KBaAu2H6 (space group C2/c) was studied in DFT-r2SCAN, where its optical absorption per unit volume of a small spherical particle in water between 400 and 700 nm equals 10 μm²/μm³ and its optical absorption per unit volume of a small spherical particle in water between 700 and 1350 nm equals 20 μm²/μm³.
In₈Mg (space group I4/mmm, #139) was studied in DFT-r2SCAN, where its optical absorption per unit volume of a small spherical particle in water between 400 and 700 nm equals 3.2 μm²/μm³ and its optical absorption per unit volume of a small spherical particle in water between 700 and 1350 nm equals 0.90 μm²/μm³.
Within DFT-r2SCAN, Ti2NiAl (space group P4/mmm) is found to have an optical absorption per unit volume of a small spherical particle in water between 400 and 700 nm of 13 μm²/μm³ and an optical absorption per unit volume of a small spherical particle in water between 700 and 1350 nm of 5.1 μm²/μm³.
AgSn₃Sr₂ (space group Fmmm, #69) was studied in DFT-r2SCAN, where its optical absorption per unit volume of a small spherical particle in water between 400 and 700 nm equals 14 μm²/μm³ and its optical absorption per unit volume of a small spherical particle in water between 700 and 1350 nm equals 5.1 μm²/μm³.
Within DFT-r2SCAN, VWMo6 (space group Cmmm) is found to have an optical absorption per unit volume of a small spherical particle in water between 400 and 700 nm of 9.6 μm²/μm³ and an optical absorption per unit volume of a small spherical particle in water between 700 and 1350 nm of 4.0 μm²/μm³.
Within DFT-r2SCAN, Au₂GaY₃ (space group P4/mmm, #123) is found to have an optical absorption per unit volume of a small spherical particle in water between 400 and 700 nm of 21 μm²/μm³ and an optical absorption per unit volume of a small spherical particle in water between 700 and 1350 nm of 6.2 μm²/μm³.
BaNiIn4 (space group Pmma) was studied in DFT-r2SCAN, where its optical absorption per unit volume of a small spherical particle in water between 400 and 700 nm equals 14 μm²/μm³ and its optical absorption per unit volume of a small spherical particle in water between 700 and 1350 nm equals 4.2 μm²/μm³.
FLa₆P₅ (space group C2/m, #12) was studied in r2SCAN+rVV10, where its optical absorption per unit volume of a small spherical particle in water between 400 and 700 nm equals 9.8 μm²/μm³ and its optical absorption per unit volume of a small spherical particle in water between 700 and 1350 nm equals 14 μm²/μm³.
Mn₂NbTi₃ (space group P4/mmm, #123) was studied in DFT-r2SCAN, where its optical absorption per unit volume of a small spherical particle in water between 400 and 700 nm equals 11 μm²/μm³ and its optical absorption per unit volume of a small spherical particle in water between 700 and 1350 nm equals 4.6 μm²/μm³.
Fe₂ScTa (space group P4/mmm, #123) was studied in DFT-r2SCAN, where its optical absorption per unit volume of a small spherical particle in water between 400 and 700 nm equals 9.2 μm²/μm³ and its optical absorption per unit volume of a small spherical particle in water between 700 and 1350 nm equals 4.2 μm²/μm³.
Within DFT-r2SCAN, AgCLa₂Os (space group P4/mmm, #123) is found to have an optical absorption per unit volume of a small spherical particle in water between 400 and 700 nm of 21 μm²/μm³ and an optical absorption per unit volume of a small spherical particle in water between 700 and 1350 nm of 6.0 μm²/μm³.
Within DFT-r2SCAN, Ca₂GePd₄Sb₃ (space group P-4m2, #115) is found to have an optical absorption per unit volume of a small spherical particle in water between 400 and 700 nm of 31 μm²/μm³ and an optical absorption per unit volume of a small spherical particle in water between 700 and 1350 nm of 5.4 μm²/μm³.
Within DFT-r2SCAN, In₄Pd₄Sr₃ (space group I-43m, #217) is found to have an optical absorption per unit volume of a small spherical particle in water between 400 and 700 nm of 31 μm²/μm³ and an optical absorption per unit volume of a small spherical particle in water between 700 and 1350 nm of 5.0 μm²/μm³.
Within DFT-r2SCAN, AsIrMg (space group Pnma, #62) is found to have an optical absorption per unit volume of a small spherical particle in water between 400 and 700 nm of 14 μm²/μm³ and an optical absorption per unit volume of a small spherical particle in water between 700 and 1350 nm of 5.4 μm²/μm³.
Ni₉VY₂ (space group P4/mmm, #123) was studied in DFT-r2SCAN, where its optical absorption per unit volume of a small spherical particle in water between 400 and 700 nm equals 9.6 μm²/μm³ and its optical absorption per unit volume of a small spherical particle in water between 700 and 1350 nm equals 3.0 μm²/μm³.
Bi₂LaMg (space group P4/mmm, #123) was studied in r2SCAN+rVV10, where its optical absorption per unit volume of a small spherical particle in water between 400 and 700 nm equals 22 μm²/μm³ and its optical absorption per unit volume of a small spherical particle in water between 700 and 1350 nm equals 5.0 μm²/μm³.
Within DFT-r2SCAN, IrMo₂Rh₅ (space group Amm2, #38) is found to have an optical absorption per unit volume of a small spherical particle in water between 400 and 700 nm of 5.3 μm²/μm³ and an optical absorption per unit volume of a small spherical particle in water between 700 and 1350 nm of 2.5 μm²/μm³.
GaPtScSi (space group Cmc2₁, #36) was studied in DFT-r2SCAN, where its optical absorption per unit volume of a small spherical particle in water between 400 and 700 nm equals 12 μm²/μm³ and its optical absorption per unit volume of a small spherical particle in water between 700 and 1350 nm equals 4.1 μm²/μm³.
CaY2Ni4In2 (space group C2/m) was studied in DFT-r2SCAN, where its optical absorption per unit volume of a small spherical particle in water between 400 and 700 nm equals 20 μm²/μm³ and its optical absorption per unit volume of a small spherical particle in water between 700 and 1350 nm equals 6.3 μm²/μm³.
Sc3Ga (space group Immm) was studied in DFT-r2SCAN, where its optical absorption per unit volume of a small spherical particle in water between 400 and 700 nm equals 18 μm²/μm³ and its optical absorption per unit volume of a small spherical particle in water between 700 and 1350 nm equals 6.3 μm²/μm³.
Within DFT-r2SCAN, TiRhZn2 (space group Pmmn) is found to have an optical absorption per unit volume of a small spherical particle in water between 400 and 700 nm of 14 μm²/μm³ and an optical absorption per unit volume of a small spherical particle in water between 700 and 1350 nm of 3.5 μm²/μm³.
Within DFT-r2SCAN, Ba₂SnZn₂ (space group Cmmm, #65) is found to have an optical absorption per unit volume of a small spherical particle in water between 400 and 700 nm of 23 μm²/μm³ and an optical absorption per unit volume of a small spherical particle in water between 700 and 1350 nm of 8.7 μm²/μm³.
Within DFT-r2SCAN, AgAuLa₂ (space group Pmn2₁, #31) is found to have an optical absorption per unit volume of a small spherical particle in water between 400 and 700 nm of 27 μm²/μm³ and an optical absorption per unit volume of a small spherical particle in water between 700 and 1350 nm of 5.2 μm²/μm³.
Within DFT-r2SCAN, GeInPt₂ (space group Pmmn, #59) is found to have an optical absorption per unit volume of a small spherical particle in water between 400 and 700 nm of 16 μm²/μm³ and an optical absorption per unit volume of a small spherical particle in water between 700 and 1350 nm of 7.9 μm²/μm³.